With HSE06@PBE, we obtain for the (110) surface of LiF (Fm-3m) (12.9 Å film) a calculated smallest direct gap of 8.046 eV. In experiments on bulk LiF (Fm-3m), the band gap is 13.6 eV (direct).
With HSE06@PBE, we obtain for a (110) film of HgS (about 10 Å thick, with Te for the outermost S) a calculated smallest direct gap of 0.856 eV.
With PBE0@PBE, we obtain for CdBeSeTe (P3m1, #156) a calculated smallest direct gap of 2.674 eV.
With HSE06@PBE, we obtain for hafnium germanate (Cmmm, #65) a calculated smallest direct gap of 3.347 eV.